{"formula": "HfZrTi2Se8", "sg": "Pmm2", "case": "shear strain of +3.6% between the [100] and [010] directions", "xc": "GFN1-xTB (tight binding)", "remark": "doubtful: it relaxed to a cell whose proportions differ from the given one's by over 8%", "energy relative to the unstrained cell [meV/atom]": 2.120, "shear stress [GPa]": 0.791}
{"formula": "TaNbO5", "sg": "Pmc21", "xc": "r²SCAN", "longest distance from O to its first shell of neighbours [Å]": 1.923}
{"formula": "Zn2Hg2S3Se", "sg": "Pmm2", "case": "+0.8% [100] uniaxial strain", "xc": "HSE06@PBE", "calculated smallest direct gap [eV]": 1.168}
{"formula": "Ga6TeS2Se3", "sg": "P321", "case": "-3.6% biaxial strain in the (0001) plane, other dimensions held", "xc": "HSE06@PBE", "calculated smallest direct gap [eV]": 2.131}